Calculated properties

[DFT-r2SCAN] HfTi₄C₂N₃ in R3m, carbon-site phosphorus (P_C) (next to 6 Ti), substitution level 1/8: cell length a = 3.099 Å, unit cell dimension c = 37.74 Å, mean distance between the dopant and its 6 nearest neighbours = 2.320 Å, change in average atomic volume = 2.545 %
[DFT-HSE06] LaZn5Ga7 in C2, neutral Zn vacancy (next to 6 Ga and 4 Zn), 26-atom cell, from the pure elements (remark: doubtful: it includes the strain energy of another functional's geometry): energy of formation = -0.16 eV
[MACE-MPA-0 (machine-learned potential)] MoMnFeAl (110) surface in F4̄3m, 4.1-Å-thick slab: surface energy = 2.14 J/m²
[rev-vdW-DF2] YSc2N3 in Pmmn: theoretical E_gap (HOMO-LUMO) = 0.000 eV
[PET-OMat-S+D3(BJ) (machine-learned potential)] Cs₂FeF₄ in I4/mmm: cell volume per atom = 19.8 Å³/atom
[DFT-r2SCAN] Pt₃Ag₂ in P1, neutral vacant platinum site (Va_Pt) (site 2 of 6), 30-site supercell, μ_Pt at the Pt-rich limit: energy of formation = 1.23 eV
[DFT-r2SCAN] Zr₂S₃ (010) surface in C2/m, 21.4-Å-thick slab: theoretical bandgap energy = 0.00 eV
[DFT-r2SCAN] Pd₃As₂ in Ibam: cell volume per atom = 16.7 Å³/atom